{"compound": "Ni1 Sb2 Ti3 Zr3", "space_group": "P31m", "system": "neutral nickel on the antimony site, 27-atom cell, μi = μi(pure element)", "method": "PBEsol", "formation energy [eV]": 2.1}
{"compound": "Ca1 La4 Te5", "space_group": "I4/m", "system": "neutral tellurium self-interstitial, 30-atom cell, μi = μi(pure element)", "method": "PBEsol", "formation energy [eV]": 1.9}
{"compound": "MgHf4N5", "space_group": "I4/m", "system": "neutral N interstitial, 30-atom cell, from the pure elements", "method": "PBEsol", "formation energy [eV]": 3.6}
{"compound": "MnCr2Se4", "space_group": "Fd-3m", "system": "neutral Cr-on-Mn antisite, 28-atom cell, from the pure elements", "method": "MS0", "remark": "doubtful: it includes the strain energy of another functional's geometry", "formation energy [eV]": 1.0}
{"compound": "Pb4 S3 Te1", "space_group": "Cm", "system": "neutral hydrogen at an interstitial site, 32-atom cell, μi = μi(pure element)", "method": "PET-MAD-S 1.6 (machine-learned potential)", "remark": "doubtful: it includes the strain energy of another functional's geometry", "formation energy [eV]": 1.0}
{"compound": "B6 Mo1 V2", "space_group": "P6/mmm", "system": "neutral vanadium vacancy, 54-atom cell, μi = μi(pure element)", "method": "r2SCAN-L", "remark": "doubtful: it includes the strain energy of another functional's geometry", "formation energy [eV]": 1.2}
{"compound": "Cu3 Mo1 Se4", "space_group": "P4̄3m", "system": "neutral selenium vacancy, 32-atom cell, μi = μi(pure element)", "method": "r2SCAN+D3(BJ)", "formation energy [eV]": 3.0}
{"compound": "Ag1 Au1 Pd1 Sc1", "space_group": "I4̄m2", "system": "neutral silver on the scandium site, 32-atom cell, μi = μi(pure element)", "method": "r2SCAN+SOC", "remark": "doubtful: it includes the strain energy of another functional's geometry", "formation energy [eV]": 2.1}
{"compound": "Ge1 O8 P2 Sr1", "space_group": "C2/c", "system": "neutral hydrogen at an interstitial site, 48-atom cell, μi = μi(pure element)", "method": "HSE06", "formation energy [eV]": 2.2}
{"compound": "Ag1 Cl2 Li1", "space_group": "I4̄2d", "system": "neutral chlorine vacancy, 32-atom cell, μi = μi(pure element)", "method": "r2SCAN", "formation energy [eV]": 3.6}
{"compound": "Ge1 La2 Mo1 O8", "space_group": "I4̄", "system": "neutral lanthanum vacancy (site 2 of 2), 24-atom cell, μi = μi(pure element)", "method": "HSE06", "remark": "doubtful: it includes the strain energy of another functional's geometry", "formation energy [eV]": 14.7}
{"compound": "Ag1 Au1 K4 P2", "space_group": "C2/m", "system": "neutral phosphorus on the silver site, 32-atom cell, μi = μi(pure element)", "method": "HSE06", "remark": "doubtful: it includes the strain energy of another functional's geometry", "formation energy [eV]": 0.9}
{"compound": "C3 Hf8 N2", "space_group": "C2/m", "system": "neutral hafnium vacancy (next to 3 C and 1 N), 26-atom cell, μi = μi(pure element)", "method": "optB88-vdW", "remark": "doubtful: it includes the strain energy of another functional's geometry", "formation energy [eV]": 4.9}
{"compound": "Cl4 Cr1 Li2", "space_group": "C2/c", "system": "neutral oxygen at an interstitial site, 28-atom cell, μi = μi(pure element)", "method": "PBEsol", "remark": "not the ground state", "formation energy [eV]": -1.2}
{"compound": "Ir1 La8 Pt5", "space_group": "I4̄", "system": "neutral iridium on the platinum site (site 2 of 2), 28-atom cell, μi = μi(pure element)", "method": "r2SCAN+SOC", "remark": "doubtful: it includes the strain energy of another functional's geometry", "formation energy [eV]": 0.8}
{"compound": "YScIn2N4", "space_group": "C2/m", "system": "neutral Cu interstitial, 32-atom cell, from the pure elements", "method": "r2SCAN+rVV10", "remark": "doubtful: it includes the strain energy of another functional's geometry", "formation energy [eV]": 4.8}